According to r²SCAN, AlY2Si2 [Immm] has a bulk modulus of 92 GPa.

According to r²SCAN, TaZr2Ge2 [P4/mbm] has a bulk modulus of 156 GPa.

At the r²SCAN level, Ga4Cr [Im-3m] shows a bulk modulus of 101 GPa.

According to r²SCAN, Ga2GeO5 [Cmcm] has a bulk modulus of 208 GPa.

At the r²SCAN level, Fe5YB2 [Immm] shows a bulk modulus of 169 GPa.

At the r2SCAN+U+rVV10 level, VTcOF5·4H2O [P21] shows a bulk modulus of 40 GPa.

According to r²SCAN, Ti6CSe2 [C2/m] has a bulk modulus of 147 GPa.

At the r²SCAN level, AlHf2 [I4/mcm] shows a bulk modulus of 116 GPa.